Simulation summary

At the r2SCAN+U level, CuMn2O8P2 (#2) shows a ratio of bulk to shear moduli (K/G) of 2.48, a compressional wave velocity of 5.86 km/s, a vt of 3.00 km/s, an average sound velocity of 3.36 km/s, a Debye temperature θD of 440 K and a minimum lattice thermal conductivity of 1.3 W/m·K.
At the r2SCAN+rVV10 level, BrI5PaRb2 (#107) shows an average volume per atom of 44.0 Å³/atom.
According to DFT-r2SCAN, Mn2P3 (#12) has an elastic shear modulus of 99.8 GPa, an elastic modulus (E) of 208 GPa, a negative ratio of transverse to axial strain of 0.04, a ρ_calc of 4.97 g/cm³, a B of 74.0 GPa and a universal elastic anisotropy index of 0.57.
According to DFT-r2SCAN, Al5Rh2 (#194) has a reflection dip wavelength λ_dip of 530 nm and a dip reflectance of 48 %.